Computed values

At the RPBE//rev-vdW-DF2 level, the conversion of adsorbed CH₂CHCH and adsorbed oxygen into adsorbed CHCHCH and adsorbed OH on Rh(100) (remark: not checked against measurements) shows an energy change of the surface reaction, each species adsorbed on its own of -0.36 eV.
At the r²SCAN+rVV10//rev-vdW-DF2 level, the reaction MoH2Cp2* + H* → MoHCp2* + H2* on Mo(110) (remark: this method puts whole depositions too far uphill; an adsorbate's ring lies on the surface, and has nearly left its metal) shows an energy change of the surface reaction, each species adsorbed on its own of 0.91 eV.
At the rev-vdW-DF2//r²SCAN+rVV10 level, the etch step (*Ge)GeF3 + H2O(g) → *GeH + GeF3(OH)(g) (H2O breaking the last Ge-Ge back bond; once the site has reacted with 2 F2) on F-terminated Ge(111) (one F per surface Ge atom) (1.25 nm² cell) (remark: not checked against measurements; an adsorbed atom starts beneath the surface; may include the relief of strain in an etched pit; other bonds change too) shows an E_rxn (non-interacting products minus non-interacting reactants) of 0.13 eV, a reaction energy from separated reactants to adsorbed products of -0.44 eV and an energy required to desorb the volatile reaction product of 0.57 eV.
According to RPBE//r²SCAN+rVV10, the etch step (*As)(*Br)InBr2 → the surface without it + InBr3(g) (InBr3 leaving; once the site has reacted with 3 Br2) on bare (110) facet of InAs (1.57 nm² cell) (remark: not checked against measurements) has an E_rxn to the isolated products of 0.32 eV.
At the rev-vdW-DF2 level, the reaction HF* → F* + H* on Si-terminated HfSi(210) (axes b < c < a) (remark: not checked against measurements) shows an energy change of the surface reaction, each species adsorbed on its own of -1.36 eV.
At the rev-vdW-DF2 level, CH₂OH* → CH₂* + OH* on D0₂₃ ZrAl₃(110) (Al-terminated) (remark: not checked against measurements) shows an energy change of the surface reaction, each species adsorbed on its own of -1.88 eV.
At the r²SCAN+rVV10//rev-vdW-DF2 level, the dissociation of adsorbed SiH₃CH₂CHCH₂ into adsorbed CH₂CHCH₂ and SiH₃ on Ni/Si-terminated NiSi(010) (lattice parameters b < a < c) (remark: not checked against measurements; a pose with a barely broken bond is lower) shows an energy change of the surface reaction, each species adsorbed on its own of 0.31 eV.
At the RPBE//r²SCAN+rVV10 level, the reaction O-H* + Si2Cl6 + NMe3 → O-Si(SiCl3)Cl2* + NMe3·HCl (first ligand exchange; SiCl3 = trichlorosilyl) on (101)-oriented alpha-cristobalite SiO₂ with a silanol number of 4.9 OH/nm2 (all single silanols) (1.63 nm² cell) (remark: not checked against measurements; other bonds change too) shows an E_rxn (non-interacting reactants to non-interacting products) of -0.37 eV, a reaction energy from isolated reactants to adsorbed products (before desorption) of -0.61 eV and a ΔE for desorption of the volatile product of 0.24 eV.
At the r²SCAN+rVV10//rev-vdW-DF2 level, CH₃OH* decomposition into CH₃* and OH* on the Ir(111) surface carrying 1.9 acac groups per nm² (1.61 nm² cell, acac: acetylacetonate) (remark: not checked against measurements) shows an energy change of the surface reaction, each species adsorbed on its own of -0.13 eV.
According to rev-vdW-DF2//r²SCAN+rVV10, the ligand transfer F* + B(NMe2)3 → NMe2* + BF(NMe2)2, which hands NMe2 to a top Li atom (originally bonded to 5 F) on LiF(100) (1.18 nm² cell) (remark: not checked against measurements; a surface atom is also pulled from its site; the product has a lower form) has an energy of the separated products relative to the separated reactants of 3.05 eV and a desorption energy of the gaseous reaction product of 0.75 eV.
According to RPBE//rev-vdW-DF2, the reaction cod* → cyclo[CCH2CH2CHCHCH2CH2CH]* + H* on Al/Cu-terminated θ-CuAl2(101) (cod: 1,5-cyclooctadiene) (remark: not checked against measurements) has an energy change of the surface reaction, each species adsorbed on its own of 0.01 eV.
According to optB88-vdW//rev-vdW-DF2, the reaction CHCCHCHC* → CCHCHCC* + H* on Al/Cu-terminated η2-CuAl(001) (axes b < c < a) (remark: not checked against measurements) has an energy change of the surface reaction, each species adsorbed on its own of 0.33 eV.